Computed values

cubic BeTe (space group F-43m, cubic), (110) facet, 20.0 Å slab model cleaved across an interlayer gap of 2.00 Å, relaxed with (1×1) periodicity, each face ending in Be and Te, Be atom 0.63 Å deeper than the atom nearest the vacuum / r²SCAN / outward relaxation relative to the bulk-terminated position: -0.48 Å / lateral atomic relaxation from the bulk-truncated position: 0.39 Å / QTAIM atomic charge: 1.53 e / shortest Be-Te interatomic distance: 2.378 Å
zinc-blende GaAs, substitutional Pd on the Ga site, charge 0, spin 3/2, about Td symmetry, nucleus: As with 3 Ga at 2.45 Å and 1 Pd at 2.46 Å, 2.46 Å from the atom with the most spin, mean of 4 alike / PBEsol on HSE06 geometries (remark: the ground state is unsure; the isotropic part lacks core polarization; in a test radical the isotropic part was over 25% off the all-electron value) / A_iso(⁷⁵As): 56.9 MHz / ⁷⁵As dipolar hyperfine coupling A_dip (A∥ = A_iso + 2A_dip): 21.1 MHz
reaction Co(acac)2(g) + 2 SiH3CH3(g) → CoSi2(s) + 8/5 CH2CCCCH2(g) + 4 CO(g) + 49/5 H2(g), acac: acetylacetonate / rev-vdW-DF2 (remark: this method missed its lab check, putting depositions too far uphill) / ΔEel for the reaction: 11.98 eV / Gibbs reaction energy at 200 °C, all gases at 1 bar each: 2.08 eV / Gibbs reaction energy at 300 °C, all gases at 1 bar each: 0.42 eV / Gibbs reaction energy at 400 °C, all gases at 1 bar each: -1.27 eV
substitutional Sn on one Si site 5.3 Å below the Si-terminated ZrSi2(021) surface, lattice parameters c < a < b / rev-vdW-DF2 (remark: not fully relaxed) / Δz of Sn from the topmost clean-surface atoms (positive outward): -5.25 Å / off-site displacement of Sn: 0.03 Å / d_min(Sn–Si): 2.72 Å / d_min(Sn–Zr): 2.88 Å / atoms-in-molecules (AIM) charge of tin: -0.28 e / maximum relaxation distance of any host atom: 0.15 Å
molybdenum (110) (clean starting surface, added nitrogen coverage 4.8 nm⁻²), recoil ejection of N from the surface, single trajectory, topmost N bonded to 3 Mo atoms of the slab and given 7.613 eV of kinetic energy along the outward normal, 0.84 nm² supercell, T = 0 K / r²SCAN molecular dynamics / normal kinetic energy of the N atom at 5.48 fs: 5.69 eV / normal kinetic energy of the N atom at 12.61 fs: 2.43 eV / normal kinetic energy of the N atom at 23.8 fs: 1.04 eV / normal kinetic energy of the N atom at 39.74 fs: 0.52 eV / normal kinetic energy of the N atom at 59.39 fs: 0.31 eV
rhombohedral perovskite LaAlO3, substitutional Si on the Al site neighboring H at an interstitial site, charge 0, atom: Al with 1 H at 1.82 Å and 6 O at 1.86 to 2.34 Å, 1.8 Å from the defect / r²SCAN / ground-state Bader charge of Al: 2.51 e / shift in the QTAIM atomic charge of Al from its value in the defect-free crystal: -0.01 e
gas-phase dissociative ionization e⁻ + CuCp(N2) → Cu(N2) + Cp⁺ + 2 e⁻ / CCSD(T)//ωB97X-D3(BJ) (remark: not checked against measurements; some of this molecule's thresholds have a large triples correction; a ligand is only loosely held, with no true bond) / thermodynamic threshold (T = 0 K): 12.25 eV
CH3* on RuAl(100) (Al-terminated) with 13.0 F per nm² pre-adsorbed, 1.07 nm² surface supercell / r²SCAN+rVV10//rev-vdW-DF2 (remark: the same calculation in rev-vdW-DF2 missed its lab check on clean surfaces; the surface itself rearranges; the layer rearranges into a higher form than its reference, and a lower one may exist) / ΔE_ads (negative for stable adsorption): -1.38 eV / change in adsorbate binding energy from the clean surface (positive = weakened, negative = strengthened): 0.75 eV
zinc-blende CdTe (space group F-43m), Cl on Te's site next to a vacancy of Cd, in its lowest form at each charge / HSE06 (remark: not checked against measurements) / lowest principal value of the defect elastic dipole, q = -1, Fermi energy at the valence-band maximum (expansion positive): -7.7 eV / intermediate principal value of the force dipole tensor (elastic dipole, positive for dilation of the crystal) in the -1 charge state, EF at the valence band top: -7.7 eV / highest elastic dipole principal value for the defect with charge -1, Fermi level at the top of the valence band (expansion positive): -5.3 eV
alpha-Al2O3 (space group R-3c), Ge on Al's site next to Mg on Al's site, charge 0, atom: O with 2 Al at 1.84 to 1.88 Å, 1 Ge at 1.92 Å and 1 Mg at 2.13 Å, 1.9 Å from the defect / r²SCAN ΔSCF (remark: such values missed their lab check) / O 1s core-level shift (CLS) referenced to the ideal bulk crystal: 0.01 eV / initial-state O 1s binding-energy shift with respect to the pristine crystal: 0.22 eV / final-state relaxation contribution to the O 1s BE shift from the perfect-lattice value: -0.21 eV
amorphous SiO2 with 4.1 OH/nm², band of the O-H stretch of hydrogen-bonded OH bonded to Si (the higher in wavenumber of 2 such; one mode per cell) at the reacting site before the step O-H* + SiMe3(NC4H8) → O-SiMe2(NC4H8)* + CH4, 1.5 nm² supercell / PBEsol (remark: not checked against measurements; one small patch, and a learned potential made the glass) / IIR per cell (E ⊥ surface): 1.4 km/mol
gaseous Fe(C4H6), name: (butadiene)iron / G0W0@ωB97X-D3(BJ)//ωB97X-D3(BJ) (remark: not checked against measurements) / BE of occupied level 19 (levels counted from the highest, degeneracies grouped): 14.7 eV / BE of occupied level 20 (levels counted from the highest, degeneracies grouped): 16.5 eV / BE of occupied level 21 (levels counted from the highest, degeneracies grouped): 17.4 eV / BE of occupied level 22 (levels counted from the highest, degeneracies grouped): 20.4 eV / BE of occupied level 23 (levels counted from the highest, degeneracies grouped): 22.5 eV / BE of occupied level 24 (levels counted from the highest, degeneracies grouped): 25.2 eV
orthorhombic IrSi (space group Pnma, orthorhombic), dissolved Mg, chemical potentials bounded by the elemental phases or spontaneous vacancy formation, competing compounds not considered / optB86b-vdW on r²SCAN geometries (remark: the same calculation in r2SCAN missed its lab check; this route is in doubt) / Ir-rich equilibrium activation enthalpy of diffusion via V_Si, with its most stable site as the zero of energy: 3.13 eV / activation energy for Si-vacancy-mediated diffusion at equilibrium under Si-rich conditions, referenced to the most stable site: 6.63 eV
a perfect crystal of WC-type TaN, pulled normal to (0001) at 0 K with the lateral lattice held and no shear, in its smallest cell, which allows no slip, tension positive / r²SCAN / normal stress σ at a strain of 0%: -0.1 GPa / normal stress σ at a strain of 3%: 23.4 GPa / normal stress σ at a strain of 6%: 43.1 GPa / normal stress σ at a strain of 9%: 59.6 GPa / normal stress σ at a strain of 12%: 73.5 GPa / normal stress σ at a strain of 15%: 85.0 GPa
bare Ir(111), ordered monolayer of the thiol C11H24S (R-SH → RS* + ½ H2, R = undecyl), 5.24 molecules per nm², 1 per cell / BEEF-vdW on rev-vdW-DF2 geometries (remark: not checked against measurements; a thicker slab probably binds a little more strongly) / per-molecule reaction energy ΔEr (from the uncoated surface and gaseous reactant, ΔEr < 0 favorable): -2.03 eV
fluorinated wurtzite ZnO(10-10) with 11.9 F per nm², Cl atom (in AlCl2; bonded to Al; Cl-Al 2.16 Å) of reacted AlCl3 (split into AlCl2 (on F and O) and Cl (on Zn)), areal coverage of 0.75 per square nanometer / PBEsol ΔSCF on r²SCAN+rVV10 geometries (remark: its lab check passed, but had no case like this; the surface is metastable, as it has a lower form; other products may be lower) / Cl 2p3/2 binding energy (referenced to the vacuum level of the adsorbate-free surface, calibrated to one measured line): 205.40 eV
a-Ga-Zn-O (cation ratio Ga:Zn = 1:2), Ga atom (neighbours O at 1.83, 1.89 and 1.93 Å; nearest metal Zn at 2.74 Å; 2.14 Å from the defect) with the most spin in its sphere at an O vacancy holding one H (charge 0; as H on metal; the missing O was bonded to 2 Ga and 1 Zn; nearest metals Zn at 1.7 Å, Ga at 2.1 Å, Ga at 2.1 Å, Ga at 3.4 Å and Zn at 3.4 Å) / LAK on r²SCAN geometries (remark: a learned potential made the glass; it may ionize in a larger cell; this form is never the stable one in HSE06) / atomic s spin population ρs in the PAW sphere: 0.169 electrons / p-orbital spin population in the atom's PAW sphere: 0.117 electrons / d spin density integrated over the atom's PAW sphere: -0.001 electrons
OOH(ads) on Cl-precovered Ru(0001) with an Cl areal density of 5.9 × 10^14 cm⁻², 1.02 nm² surface supercell / optB88-vdW//rev-vdW-DF2 (remark: the same calculation in rev-vdW-DF2 missed its lab check on clean surfaces; an adsorbed state may be short-lived; a bond is so stretched that an adsorbate may be little more than its pieces; includes a transfer of charge that depends on the cell, and is probably overstated) / change in adsorbate binding energy from the clean surface (positive = weakened, negative = strengthened): 0.47 eV
cubic BN (space group F-43m, cubic), recoiling N atom, T = 0 K, N = 184 atoms, CN = 4 (B), PKA direction [1 0.08 0.09], 55° off the PKA→B bond vector, impact parameter b = 0.5 Å to N 3.6 Å ahead / r²SCAN molecular dynamics (remark: not checked against measurements) / displacement threshold energy Ed for creating a stable defect of any kind: 28.4 eV / TDE for Frenkel pair production (PKA or any other atom): 28.4 eV
amorphous phase of ZnSnO3, reaction Zn-O + H2O → Zn-OH + H-O of one molecule with one Zn-O bond, at one 1.98 Å bond picked for a low product, with the attacked Zn bonded to 5 O, and the leaving O to 2 Zn and 2 Sn at angles of 94°, 102° and 108° to the bond / rev-vdW-DF2 on r²SCAN+rVV10 geometries (remark: the same calculation in r2SCAN+rVV10 missed its lab check on reaction energies; a learned potential made the glass; other bonds change too; the search is unsure in glasses with a metal; the attacked bond doesn't fully break) / net reaction energy E_rxn (reference: molecule in vacuum and empty glass matrix, negative values favorable): -0.20 eV
a-In-Zn-O (cation ratio In:Zn = 5:1), O atom (bonded to 4 In at 2.18 to 2.28 Å) (the higher in coupling of 2 such), quenched structure 6, no defects / r²SCAN (remark: such values missed their lab check; a learned potential made the glass) / NQCC C_Q for ¹⁷O: 1.86 MHz / quadrupolar asymmetry: 0.75
reaction RhF6* → RhF5* + F* on Si-terminated MnP-type RhSi(011) (axes b < a < c) precovered with 7.6 CH3 per nm², 1.58 nm² surface supercell / harmonic transition-state theory on RPBE//rev-vdW-DF2 (remark: the layer rearranges into a higher form than its reference, and a lower one may exist; the search may have missed a lower arrangement of the layer; any barrier to entering the layer is left out; may be too fast, as any rise to the separated fragments isn't counted) / common logarithm of the reaction probability per surface collision from the gas phase at 300 °C, layer blocking not included: 0.0
a-In-Zn-O (cation ratio In:Zn = 1:5), O atom (neighbours Zn at 1.90 Å (which has 3 O), Zn at 1.98 Å (4 O), Zn at 2.02 Å (4 O), In at 2.44 Å (6 O); 2.45 Å from the defect) at an O vacancy (charge +2; the missing O was bonded to 4 Zn; nearest metals Zn at 2.0 Å, Zn at 2.1 Å, Zn at 2.3 Å, Zn at 2.5 Å and Zn at 3.3 Å) / HSE06 ΔSCF on r²SCAN geometries (remark: not checked against measurements; a learned potential made the glass; includes a lasting rearrangement of the glass; without the cell's charged background, about 0.2 eV higher per unit of positive charge) / O 1s binding energy relative to the average for oxygen in the defect-free film: 0.58 eV
ferroelectric Pca2_1 HfO2(001) film sandwiched between Ti-terminated TiN(111) electrodes under short-circuit conditions, 8 cation planes thick, rock-salt TiN strained to fit the film, abrupt single-domain model, polarization counted from cubic fluorite, with 1/2 F added for each outermost cation at its top interface, polarized away from the top interface / r²SCAN+rVV10 (remark: not checked against measurements) / ΔΦBn (top interface, vs. stoichiometric interface): 0.17 eV
β-Ga2O3, substitutional Mg on the Ga site neighboring substitutional Zn on the Ga site, charge 0, spin 1, on the Ga site with 4 O at a mean 1.84 Å and the Ga site with 6 O at a mean 2.00 Å, about C1 symmetry, nucleus: O with 3 Ga at 1.87 to 2.00 Å, 3.97 Å from the atom with the most spin / PBEsol on HSE06 geometries (remark: the ground state is unsure) / ¹⁷O isotropic hyperfine coupling constant: -16.1 MHz / ¹⁷O anisotropic hfi parameter (A∥ − a)/2: -18.9 MHz / eQV_zz/h at the ¹⁷O nucleus: 1.44 MHz / net spin within the atom's Voronoi cell: 0.237 electrons
wurtzite AlN (space group P63mc, hexagonal), substitutional Pt on the Al site, charge +2, spin 1/2, about Cs symmetry, nucleus: N with 3 Al at 1.90 to 1.95 Å and 1 Pt at 1.97 Å, 1.97 Å from the atom with the most spin, mean of 2 alike / r²SCAN on HSE06 geometries (remark: in a test radical the isotropic part was over 25% off the all-electron value) / ¹⁴N isotropic hyperfine coupling constant: 16.4 MHz / ¹⁴N dipolar HFCC A_dip (A∥ = A_iso + 2A_dip): 10.6 MHz
an As dangling bond (backed by two Ga) near the interface of Al2O3 on As-terminated GaAs(001), 0.7 Å into the GaAs from interface 1, the upper As-terminated (001) face of GaAs against Al2O3, total charge 0, reaction: As-H + H′2 → As-H′ + HH′ / HISS (remark: one path at one site in one model; an end point may not be fully relaxed; the path dips below its start; not checked against measurements) / initial-state energy EIS referenced to the isolated neutral passivated dangling bond and H2(g): 0.33 eV
a-In-Ga-O (cation ratio In:Ga = 1:2), Ga atom (with a share of the trapped electrons; neighbours O at 1.85, 1.96 and 1.98 Å; nearest metal In at 2.73 Å; 2.54 Å from the defect) at interstitial H (charge -1; as a hydroxyl; nearest metals Ga at 2.4 Å, Ga at 2.5 Å, Ga at 2.5 Å, In at 2.9 Å and Ga at 3.2 Å) / r²SCAN (remark: a learned potential made the glass; metals trap two of the electrons, and in HSE06 such forms are almost never as stable as charge +1) / defect-induced increase in the s-electron population of the atom's sphere: 0.14
NbSi2 (space group P6222), Be migration by the interstitial mechanism / PBEsol on r²SCAN geometries (remark: not checked against measurements) / migration barrier Em (∥ [100]): 1.70 eV / Em (3D): 2.07 eV / formation energy of the highest transition state for Be migration, referenced to bulk Be: 3.05 eV
thermal ALD of Ni on Ni(111) using Ni(dmap)2 followed by O3, doses: 10 Pa for 2 s then 100 Pa for 10 s, with 5 s purges, dmap: 1-dimethylamino-2-propoxide / a mean-field microkinetic model on optB88-vdW//rev-vdW-DF2 (worse than guessing on published processes) (remark: this model missed its lab check; the growth of metal is probably false, as such processes give oxides; the model has no sink for the precursor's carbon, so any that stays limits growth; saturation is unsure, as dense layers rebuild the surface; no growth of Ni, with solid NiO favoured; that may be false, as this functional puts deposition too far uphill) / net Ni growth per cycle at 100 °C: 0.00 atoms/nm²
orthorhombic NiSi (space group Pnma, orthorhombic), Be diffusion by exchange with a vacancy, replacing silicon, paired with a silicon vacancy, b the shortest and c the longest axis / r²SCAN (remark: this method missed its lab check) / extrinsic diffusion activation energy (fixed vacancy concentration): 1.04 eV
a-In-Ga-O (cation ratio In:Ga = 2:1), O atom (bonded to 3 Ga; 2.78 Å from the defect) at an O vacancy holding one H (charge +1; as H on metal; the missing O was bonded to 2 In and 2 Ga; nearest metals Ga at 1.8 Å, Ga at 2.6 Å, In at 2.7 Å, Ga at 3.5 Å and Ga at 3.5 Å) / LAK on r²SCAN geometries (remark: such values missed their lab check; a learned potential made the glass; includes a lasting rearrangement of the glass) / NQCC C_Q for ¹⁷O: 6.24 MHz